Calculated properties

Within LAK with a full core hole on r2SCAN geometries, an O atom (neighbours Ga at 1.83 Å (which has 5 O), Zn at 1.90 Å (4 O), Zn at 1.91 Å (4 O)) in amorphous InGaZnO4 of low density (5.53 g/cm³) (defect-free, quenched sample 7, 1 eV broadening, energy scale calibrated to ZnO's measured peak) (remark: such values missed their lab check; a learned potential made the glass) is found to have an onset of the O K-edge absorption (where the cross-section reaches 0.25 Mb) of 531.91 eV, a centroid of the O K-edge absorption (over 528 to 548 eV) of 538.73 eV, a peak energy of the O K-edge absorption (1st of 3 peaks) of 534.1 eV, a peak energy of the O K-edge absorption (2nd of 3 peaks) of 536.4 eV and a peak energy of the O K-edge absorption (3rd of 3 peaks) of 541.4 eV.